Calculated properties

According to HSE06 on r2SCAN+rVV10 geometries, calcium- and zirconium-codoped wurtzite AlN, with 8.33% and 8.33% of cation sites occupied, respectively ((0001) film, ε$_{xx}$ = ε$_{yy}$ = 0%, single SQS cell (Al$_{40}$Ca$_4$Zr$_4$N$_{48}$), lowest unconstrained switching pathway found, 48 f.u. switched) (remark: not checked against measurements) has a polarization switching barrier of 74.5 meV per formula unit.
According to HSE06 on r2SCAN+rVV10 geometries, polar orthorhombic ZrO$_2$ (space group 29) with a cation-site Sn fraction of 6.25% (-2% biaxially strained (001) film, disorder represented by a single Zr$_{30}$Sn$_2$O$_{64}$ SQS, concerted polarization flip, polar and spacer layers exchanging roles) (remark: not checked against measurements) has a polarization switching barrier of 41.4 meV per formula unit.
At the LDA level, HfO$_2$ (polar orthorhombic, No. 29) doped with Y and V on 3.12% and 3.12% of the cation sites respectively (stress-free, one Hf$_{30}$YVO$_{64}$ SQS, homogeneous ferroelectric reversal, oxygen shifting across the cation planes via the Pbcm phase) (remark: not checked against measurements) shows a polarization switching barrier of 148.2 meV per formula unit, an energy offset of the reversed-polarization state from the starting state, without dopant migration of -0.9 meV per formula unit and a half of the polarisation reversal 2P_s along the c-axis of 69.9 μC/cm2.
According to r2SCAN+rVV10, polar orthorhombic Hf$_{0.5}$Zr$_{0.5}$O$_2$ (space group 29) with a cation-site Sn fraction of 6.25% (Hf$_{15}$Zr$_{15}$Sn$_2$O$_{64}$ SQS (one configuration), (001) film strained biaxially by +2%, collective polarization reversal, o-t-o path) (remark: not checked against measurements; the path passes a structure below both polar states; the tetragonal structure is no minimum here, so the path may pass by others) has a polarization switching barrier of 52.7 meV per formula unit.
At the LDA level, ZrO$_2$ (polar orthorhombic, No. 29) doped with La and W on 12.5% and 6.25% of the cation sites respectively (stress-free, one Zr$_{26}$La$_4$W$_2$O$_{64}$ SQS, homogeneous ferroelectric reversal, oxygen shifting across the cation planes via the Pbcm phase) (remark: not checked against measurements) shows a polarization switching barrier of 138.8 meV per formula unit, an energy offset of the reversed-polarization state from the starting state, without dopant migration of -2.9 meV per formula unit and a half of the polarisation reversal 2P_s along the c-axis of 74.3 μC/cm2.
At the r2SCAN+rVV10 level, the polar Pca2₁ phase of HfO$_2$ with 6.25 cat.% Ag and compensating vacancies on 4.69% of O sites (0 GPa, one Hf$_{30}$Ag$_2$O$_{61}$ quasirandom supercell, lowest of the unconstrained ferroelectric switching paths found, 32 formula units) (remark: not checked against measurements) shows a polarization switching barrier of 19.4 meV per formula unit.
At the PBEsol level, strontium- and silicon-codoped wurtzite AlN, with 8.33% and 8.33% of cation sites occupied, respectively (0 GPa, one Al$_{40}$Sr$_4$Si$_4$N$_{48}$ quasirandom supercell, lowest of the unconstrained ferroelectric switching paths found, 48 formula units) (remark: not checked against measurements) shows a polarization switching barrier of 75.1 meV per formula unit.
At the PBEsol level, beryllium- and zirconium-codoped wurtzite GaN, with 4.17% and 4.17% of cation sites occupied, respectively (zero pressure, single Ga$_{44}$Be$_2$Zr$_2$N$_{48}$ SQS realization, uniform (no nucleation or domain walls) switching through the layered hexagonal structure) (remark: not checked against measurements) shows a polarization switching barrier of 407.4 meV per formula unit, an energy offset of the reversed-polarization state from the starting state, without dopant migration of -1.3 meV per formula unit and a half of the polarisation reversal 2P_s along the c-axis of 132.5 μC/cm2.